Simulation summary

Crystal & Space group & Functional & Result \\
\hline
HgBe3S3Se & P3m1 & PBEsol & single-crystal elastic constant C13 43.69 GPa; single-crystal elastic constant C33 195.7 GPa; single-crystal elastic constant C44 35.76 GPa; Poisson's ratio (Hill) 0.274; longitudinal wave speed c$_{L}$ in a polycrystal 5.258 km/s; transverse sound velocity v$_{t}$ of the polycrystalline aggregate 2.935 km/s \\
PbGe$_{2}$C$_{3}$ & P3m1 & PBEsol & single-crystal elastic constant C13 56.15 GPa; single-crystal elastic constant C33 350.8 GPa; single-crystal elastic constant C44 88.92 GPa; Poisson's ratio (Hill) 0.211; longitudinal wave speed c$_{L}$ in a polycrystal 6.059 km/s; transverse sound velocity v$_{t}$ of the polycrystalline aggregate 3.665 km/s \\
ordered CuCl$_{0.5}$Br$_{0.5}$ & P3m1 & PBEsol & single-crystal elastic constant C13 46.24 GPa; single-crystal elastic constant C33 89.13 GPa; single-crystal elastic constant C44 9.14 GPa \\
hcp Al & P6$_{3}$/mmc & optB88-vdW & single-crystal elastic constant C13 50.60 GPa; single-crystal elastic constant C33 83.64 GPa; single-crystal elastic constant C44 2.86 GPa \\
GeSc$_{4}$Te$_{7}$ & P-3m1 & rev-vdW-DF2 & single-crystal elastic constant C13 15.09 GPa; single-crystal elastic constant C33 46.04 GPa; single-crystal elastic constant C44 13.12 GPa \\
Sb$_{2}$STe$_{2}$ & R3m & r2SCAN+rVV10 & single-crystal elastic constant C13 21.41 GPa; single-crystal elastic constant C33 38.64 GPa; single-crystal elastic constant C44 22.92 GPa; Poisson's ratio (Hill) 0.339 \\
Li$_{2}$Co$_{3}$TaO$_{8}$ & R-3m & PBE & single-crystal elastic constant C13 79.89 GPa; single-crystal elastic constant C33 235.7 GPa; single-crystal elastic constant C44 54.41 GPa; Poisson's ratio (Hill) 0.298; longitudinal wave speed c$_{L}$ in a polycrystal 6.083 km/s; transverse sound velocity v$_{t}$ of the polycrystalline aggregate 3.264 km/s \\
ordered Sr$_{0.5}$Ca$_{0.5}$O & P-6m2 & PBEsol & single-crystal elastic constant C13 33.43 GPa; single-crystal elastic constant C33 270.1 GPa; single-crystal elastic constant C44 36.65 GPa \\
ordered In$_{0.2}$Sc$_{0.8}$N & I4/m & r2SCAN+D3(BJ)-ATM & single-crystal elastic constant C13 124.6 GPa; single-crystal elastic constant C33 386.1 GPa; single-crystal elastic constant C44 165.9 GPa \\
Mn$_{6}$AgAlC$_{2}$ & P4/mmm & PBEsol & single-crystal elastic constant C13 93.71 GPa; single-crystal elastic constant C33 360.6 GPa; single-crystal elastic constant C44 83.69 GPa; largest single-site spin moment (m$_{max}$) 2.587 μB \\
SnPt$_{2}$S$_{6}$ & P-31m & rev-vdW-DF2 & single-crystal elastic constant C13 17.42 GPa; single-crystal elastic constant C33 24.92 GPa; single-crystal elastic constant C44 7.78 GPa; Poisson's ratio (Hill) 0.259 \\
BeCdZn6S8 & P-42m & PBE & single-crystal elastic constant C13 56.36 GPa; single-crystal elastic constant C33 98.49 GPa; single-crystal elastic constant C44 43.34 GPa; Poisson's ratio (Hill) 0.299; longitudinal wave speed c$_{L}$ in a polycrystal 5.314 km/s; transverse sound velocity v$_{t}$ of the polycrystalline aggregate 2.844 km/s \\